Calculated properties

compound, space group, system, theory, remark, result
PdSi, Pnma, "MnP-type structure, axes b < a < c, in tension along [100], other stresses relaxed", r2SCAN meta-GGA, -, "lowest vibrational frequency of a small supercell strained 10% in tension (rigid translations removed, imaginary shown as negative) 1.62 THz; lowest vibrational frequency of a small supercell strained 12.5% in tension (rigid translations removed, imaginary shown as negative) 1.79 THz"
Ta on Zr's site in amorphous Cu50Zr50, -, mean over sites, PBEsol on r²SCAN geometries, not checked against measurements; a learned potential made the glass; only 1 site gave a value, substitution energy with bulk Ta and bulk Zr as reference states 0.70 eV
"MgZnO2 (Pmc2₁) with Ce replacing 3.12% of the Mg atoms, a dopant density of 6.6×10²⁰ cm⁻³", -, "ordered alloy supercell, periodic charge-neutral doping, pristine r2SCAN lattice constants, SOC not included", r2SCAN meta-GGA, not checked against measurements, "mean position of the majority-spin Ce d resonance in the conduction band with respect to the valence band top 6.04 eV; majority-spin conduction-band Ce d level, bottom relative to E_VBM 5.96 eV; majority-spin Ce d band top in the conduction band, referenced to the valence band maximum 6.12 eV; fractional occupation of the majority-spin Ce d level in the CB 0.0 %; share on Ce of the majority-spin Ce d level in the conduction band 49 %"
amorphous InGaZnO4 quenched at 3 K/ps, -, "In atom (bonded to 5 O; 2.62 Å from the defect) (the lower in coupling of 2 such) at interstitial H (charge +1; as a hydroxyl; nearest metals In at 2.6 Å, In at 2.6 Å, In at 2.6 Å, Zn at 2.7 Å and Zn at 3.0 Å)", LAK on r²SCAN geometries, "such values missed their lab check, which had only other elements; a learned potential made the glass", indium-115 quadrupolar coupling C_Q -215 MHz
near-interface H interstitial in the nitrided SiO2/4H-SiC(11-20) stack, -, "1.4 Å into the amorphous SiO2 from interface 1, bonded to 1 N at charge +1, bonded to 1 Si at charge -1, Fermi level at the VBM of 4H-SiC, against H2 molecules", HSE06 hybrid DFT, "one site in one model; the H stays a proton, with its electrons on the stack's own atoms; not checked against measurements", ΔHf (q = 0) 2.11 eV
F adatom on Al-terminated NiAl(100), -, -, detailed balance with unit sticking on r²SCAN+rVV10//rev-vdW-DF2, the same calculation in rev-vdW-DF2 missed its lab check on binding energies, log₁₀ of the desorption rate coefficient in s⁻¹ at 200 °C -48.8; log₁₀ of the desorption rate coefficient in s⁻¹ at 300 °C -37.8; log₁₀ of the desorption rate coefficient in s⁻¹ at 400 °C -30.1
interstitial F at the metastable form of the coincidence interface of C54 TiSi2(001) with N-terminated wurtzite AlN(000-1), -, "solute coverage of one atom per 0.79 nm², surface unit cells matched 4:9, relative rotation 0.1°, 2.5% and 1.9% strain on AlN, a < b < c setting", GGA-PBEsol, "the same calculation in r2SCAN missed its lab check; an idealized interface, with no sites tried inside the AlN; the clean interface may be only metastable; a lower, rearranged form on a fracture surface isn't counted; the conductor would break within itself first; the fracture surfaces are metastable", "change in ideal work of separation per segregant atom, Rice-Wang thermodynamic model, segregant on the TiSi2 fracture surface (negative if embrittling) -1.06 eV"
amorphous Ga-Zn oxide (Ga:Zn = 1:1), -, "Ga atom (bonded to 4 O; 2.88 Å from the defect) at an O vacancy holding one H (charge +1; as H on metal; the missing O was bonded to 1 Ga and 2 Zn; nearest metals Zn at 2.0 Å, Ga at 2.1 Å, Zn at 2.3 Å, Ga at 2.9 Å and Ga at 3.2 Å)", HSE06 on r²SCAN geometries, such values missed their lab check; a learned potential made the glass, ⁷¹Ga quadrupole coupling constant (C_Q) 23.2 MHz
α-quartz SiO2(10-10) with 7.6 vicinal silanols per nm², -, "etch step (*O)Si(OH)3 + H2O(g) → *OH + Si(OH)4(g) (H2O breaking the last Si-O back bond, with a neighbouring group of the surface as the proton's relay; once the site has reacted with 2 H2O), 1.31 nm² cell", HSE06-D3(BJ)//r²SCAN+rVV10, -, "bottom of the slab's unoccupied states relative to vacuum at the end of the step, with any evolved gas removed -2.05 eV"
monoclinic ZrO2, P21/c, "Cr on Zr's site, charge +2, atom: O with 1 Cr at 1.67 Å and 2 Zr at 2.40 to 2.47 Å, 1.7 Å from the defect", r²SCAN ΔSCF, "such values missed their lab check; metastable, as the same atoms form a lower defect; the ground state's spin is unsure", "initial-state component of the oxygen 1s XPS chemical shift, referenced to the same crystallographic site in the defect-free host 2.60 eV"
pristine (111) facet of Al, -, "ordered monolayer of the phosphonic acid C6H7O3P (R-PO(OH)2 → RPO3H* + ½ H2, R = phenyl), areal density 4.84 nm⁻², 2-molecule supercell", optB88-vdW on rev-vdW-DF2 geometries, not checked against measurements; a thicker slab binds a little more weakly, energy of reaction per attached molecule starting from the unfunctionalised substrate and the gas (negative if downhill) -3.09 eV
cubic molybdenum (Mo), "Im-3m, #229", "Mo interstitial at a ⟨100⟩ edge dislocation, ⟨100⟩(011) slip system, dislocation line along ⟨011⟩, one defect every 8.9 Å along the dislocation", RPBE on PBEsol geometries, the same calculation in r2SCAN missed its lab check in other metals; may not be converged with the cell's size, "Eb to the dislocation, positive if attractive 7.78 eV"
the reaction RhO(Cp)* → RhO* + (Cp)* on Rh(100), -, -, optB88-vdW//rev-vdW-DF2, this method puts whole depositions too far uphill; a bond is so stretched that an adsorbate may be little more than its pieces, "energy change of the surface reaction, each species adsorbed on its own -0.28 eV"
"Si(111), with one OH on each top Si atom", -, "reaction O-H* + AlMe3 → O-AlMe2* + CH4 (first ligand exchange), simulation box cross-sectional area: 1.15 nm2", HSE06-D3(BJ)//r²SCAN+rVV10 with a CCSD(T) cluster correction, r2SCAN+rVV10 missed its lab check on barriers, energy barrier relative to the adsorbed reactants 0.61 eV; transition state energy ETS referenced to the non-interacting reactants -0.56 eV; reverse barrier from the adsorbed products 1.68 eV
germanium (Ge), -, "vanadium in an interstitial position, a = a_exp, q = +2, S = 3/2, nearly Td", HSE06 hybrid DFT, -, net unpaired spin on all germanium atoms combined 0.38 electrons; net unpaired spin on all vanadium atoms combined 2.62 electrons
an O vacancy near the interface of SiO2 on Si3N4 (model 2), -, "5.4 Å into the amorphous SiO2 from interface 1, at a site bonded to 2 Si", HSE06 hybrid DFT, one site in one model; a metastable level; the carrier is trapped on other atoms nearby; its rebonding leaves an atom further out short of a bond; this method missed its lab check, "1D configuration coordinate offset ΔQ, charge states +2/+1 3.7 amu^½ Å"